Computed values

## monoclinic hafnia (#14), pair made of C incorporated on the O sublattice and Ta incorporated on the Hf sublattice, charge 0, spin 1/2, on the O site with 4 Hf at a mean 2.20 Å, about C1 symmetry, nucleus: Ta with 6 O at 1.96 to 2.26 Å and 1 C at 2.03 Å, part of the defect, 2.03 Å from the atom with the most spin
DD-PBE0 on HSE06 geometries results
remark: transition-metal guests' couplings missed their lab check; this charge is never the stable one; the PAW potential made test molecules' isotropic parts too large; the isotropic part lacks core polarization
A_iso(¹⁸¹Ta): -65.4 MHz

## (0001)-oriented α-quartz (SiO2) with 9.7 × 10¹⁴ geminal surface hydroxyls per cm², etch step (*O)SiF3 + SF4(g) → *OSF3 + SiF4(g) (SF4 breaking the last Si-O back bond; once the site has reacted with 1 HF), cell area 1.44 nm²
r2SCAN+rVV10 results
remark: this method missed its lab check on barriers; the saddle may be that of another motion
energy barrier measured from an intermediate state: 1.52 eV
transition-state energy relative to the separated reactants: 1.11 eV
reverse activation energy from an intermediate: 1.05 eV
largest forward energy span between any two states of the reaction profile, including desorption: 1.52 eV